Compound  Symmetry  Theory  Remark  Calculated E_gap [eV]
tetragonal ErVO4  I4_1/amd  DD-r2SCANH  4f levels left out  5.51
tetragonal Lu16V15O60(PO4)  I-4m2  HSE06  -  4.51
tetragonal Ni6InTe2  I-4m2  r2SCAN  -  0.00
triclinic Hf7RuO16  P1  HSE06  -  2.31